Simulation summary

With DFT (LDA), we obtain for the (010) surface of ZrTiSi2 in Pmc21 (15.4 Å film) (remark: doubtful: it includes the strain energy of another functional's geometry) a surface formation energy of 2.69 J m⁻². With PBE+D3, we obtain for a CO4Si(110) slab in C2221 (4.5 Å thick film) (remark: doubtful: it includes the strain energy of another functional's geometry) a surface formation energy of 0.58 J m⁻². Calculations on the (001) surface of rock-salt HfN in Fm-3m (11.2 Å film) with DFT-PBE (remark: doubtful: it includes the strain energy of another functional's geometry) yield a surface formation energy of 1.41 J m⁻². Calculations on a Cu3Sn(0001) slab in P63/mmc (4.3 Å thick film) with DFT-PBE yield a surface formation energy of 0.88 J m⁻². With DFT-PBE, we obtain for an ordered Ga0.5Al0.5N(11-20) slab in P3m1 (4.8 Å thick film) a surface formation energy of 2.00 J m⁻². Calculations on the (11-20) surface of Ag3In in P-6m2 (7.7 Å film) with revPBE yield a surface formation energy of 0.55 J m⁻². Calculations on the (110) surface of Ti2GaAl in Pmmm (6.9 Å film) with DFT-r2SCAN yield a surface formation energy of 1.79 J m⁻². Calculations on an Al4AsGaP4(11-20) slab in R3m (7.8 Å thick film) with DFT-PBEsol (remark: doubtful: the cell isn't fully relaxed) yield a surface formation energy of 0.91 J m⁻². Calculations on a KNi2S2(101) slab in I4/mmm (3.7 Å thick film) with DFT-r2SCAN (remark: doubtful: it includes the strain energy of another functional's geometry) yield a surface formation energy of 0.36 J m⁻². With DFT (LDA), we obtain for the (11-20) surface of CdHgTe2 in P3m1 (4.6 Å film) (remark: doubtful: it includes the strain energy of another functional's geometry) a surface formation energy of 0.25 J m⁻². With DFT-PBE, we obtain for a LuNi4P2(001) slab in P42/mnm (8.9 Å thick film) (remark: doubtful: it includes the strain energy of another functional's geometry) a surface formation energy of 1.82 J m⁻². Calculations on an AlTi(100) slab in P4/nmm (8.4 Å thick film) with EAM (force field) yield a surface formation energy of 1.27 J m⁻².